Calculated properties

compound  symmetry  theory  remark  relative energy vs. the Cmmm polymorph [meV/atom]
MnFe$_3$  P$\bar{6}$m2, No. 187  MEAM (force field)  -  19.95
NbW  R$\bar{3}$m, No. 166  rSCAN  doubtful: it includes the strain energy of another functional's geometry  482.9